We ran r2SCAN+U on Bi3MoO7 (C2) and found that its Mo–O nearest-neighbor distance is 1.77 Å and its Bi–O nearest-neighbor distance is 2.18 Å.
When Na3VCl6 (C2) is calculated with r2SCAN+U+rVV10, the V–Cl nearest-neighbor distance is 2.40 Å and the Na–Cl nearest-neighbor distance is 2.72 Å.
When CsSrScF6 (Imma) is calculated with r2SCAN, the Sc–F nearest-neighbor distance is 1.99 Å, the Sr–F nearest-neighbor distance is 2.36 Å and the Cs–F nearest-neighbor distance is 3.05 Å.
We ran r2SCAN+U on 6H-TlNiF3 and found that its Ni–F nearest-neighbor distance is 2.01 Å and its Tl–F nearest-neighbor distance is 2.91 Å.
We ran r2SCAN+rVV10 on Rb3Na3CdI8 (R-3m) and found that its Cd–I nearest-neighbor distance is 3.04 Å, its Na–I nearest-neighbor distance is 3.21 Å and its Rb–I nearest-neighbor distance is 3.59 Å.
When Rb2KAt3 (P-3m1) is calculated with r2SCAN+rVV10, the K–At nearest-neighbor distance is 3.61 Å and the Rb–At nearest-neighbor distance is 3.72 Å.
When Sc3MnCo8 (R3m) is calculated with r2SCAN, the distance between nearest cobalt atoms is 2.38 Å, the Sc–Co nearest-neighbor distance is 2.75 Å and the Mn–Co nearest-neighbor distance is 2.80 Å.
When W2Co3Rh3 (Pm) is calculated with r2SCAN, the W–Co nearest-neighbor distance is 2.55 Å, the distance between nearest cobalt atoms is 2.57 Å, the W–Rh nearest-neighbor distance is 2.57 Å and the Co–Rh nearest-neighbor distance is 2.58 Å.